compound	space group	case	theory	remark	result
α-cristobalite SiO2(101) with 4.9 single silanols per nm²	-	C atom (in a molecule with no bond to the surface; bonded to H, N and 2 C; one of 2 alike) of intact adsorbed SiH3(NiPr2), coverage 0.61 per nm²	PBEsol ΔSCF on r2SCAN+rVV10 geometries	its lab check passed, but had no case like this	binding energy E$_b$ of the carbon 1s level with respect to the vacuum level of the surface without adsorbates (calibrated to one measured line) 291.47 eV
decomposition of adsorbed CCCCC to adsorbed CCCC and adsorbed atomic carbon on Al/Ir-terminated IrAl(110)	-	-	harmonic transition-state theory on r2SCAN+rVV10//rev-vdW-DF2	the same calculation in rev-vdW-DF2 missed its lab check on barriers	200 °C forward rate constant, log10(k/s⁻¹) -9.8; 300 °C forward rate constant, log10(k/s⁻¹) -5.9; 400 °C forward rate constant, log10(k/s⁻¹) -3.1; log10 of the backward rate constant in site⁻¹ s⁻¹ at 300 °C and unit coverages -3.4
fluorinated monoclinic HfO2(-111), with 18.3 F per nm²	-	reaction Hf* + F* + H2(g) → HfH* + HF(g) at a top Hf atom (originally bonded to already come out onto the surface, 6.3 Å from its site, and has 6 F), in a rebuilt form of the surface, 1.31 nm² cell	r2SCAN+rVV10	not checked against measurements; the surface has many rebuilt forms, and lower ones may exist; the surface is metastable, as it has a lower form	ligand-uptake reaction energy 2.26 eV
amorphous phase of In-Ga-Zn-O with 3:2:1 cation stoichiometry	-	O atom (bonded to 2 In and 1 Ga; 3.95 Å from the defect) at interstitial H (charge -1; as H on metal; nearest metals Zn at 1.8 Å, In at 1.9 Å, Ga at 2.9 Å, Zn at 3.1 Å and In at 3.1 Å)	LAK on r2SCAN geometries	such values missed their lab check; a learned potential made the glass; usually not the lowest form at this charge	¹⁷O C_Q 5.45 MHz
NiSi	Pnma	MnP-type structure, axes b < a < c, in shear on (010) along [100], other stresses relaxed	r²SCAN	-	volume strain ε$_V$ under 1.4% applied shear strain 0.0 %; volume strain ε$_V$ under 3.5% applied shear strain 0.1 %; volume strain ε$_V$ under 7% applied shear strain 0.4 %; volume strain ε$_V$ under 10.5% applied shear strain 0.9 %; volume strain ε$_V$ under 14% applied shear strain 1.5 %; volume strain ε$_V$ under 15.2% applied shear strain 1.6 %
GaN (wurtzite), Mg content 8.33% and Ta content 4.17% of cation sites	-	stress-free, one quasi-random Ga42Mg4Ta2N48 cell	r2SCAN+rVV10	-	mass density ρ 6.089 g/cc; effective IR-active phonon frequency for E ⊥ c 545 1/cm; effective polar phonon frequency for E ∥ c 520 1/cm
bare Ru(0001)	-	tricarbonyl(trimethylenemethane)ruthenium adsorbed on a full inhibitor layer of bis(dimethylamino)dimethylsilane (bound by SiMe2(NMe2)2 → SiC6H17N2* + ½ H2; 1.9 per nm²), less one molecule per cell,, 1.57 nm² cell	rev-vdW-DF2//r2SCAN+rVV10	not checked against measurements	ΔE$_{ads}$ for the molecularly adsorbed state (negative = stable) -2.74 eV
amorphous In-Ga oxide (In:Ga = 1:1)	-	O atom (bonded to 2 In and 1 Ga; 4.00 Å from the defect) at an O vacancy holding one H (charge +1; as H on metal; the missing O was bonded to 3 In and 1 Ga; nearest metals Ga at 1.9 Å, In at 2.2 Å, In at 2.5 Å, In at 2.8 Å and In at 3.2 Å)	r²SCAN	such values missed their lab check; a learned potential made the glass	¹⁷O C_Q 5.47 MHz; asymmetry parameter of the nuclear quadrupole interaction 0.22